Computed values

compound, case, functional, remark, isotropic ¹²⁵Te hyperfine coupling a [MHz], axial ¹²⁵Te hyperfine coupling b (A∥ = a + 2b) [MHz]
Si, "Te_Si–V_Si, charge +1, spin 1/2, about Cs symmetry, nucleus: Te with 3 Si at 2.59 to 2.60 Å, part of the defect, 3.74 Å from the atom with the most spin", DD-PBE0 on HSE06 geometries, the isotropic part lacks core polarization, -132, 4.54